First-principles data

| Formula | Space group | System | Theory | Calculated band gap [eV] | measured |
|---|---|---|---|---|---|
| monoclinic Y2O3 | C2/m | +4.5% biaxial strain in the (010) plane | evGW0@PBEsol | 5.63 | unstrained Y2O3 (Ia-3): band gap 5.5 eV |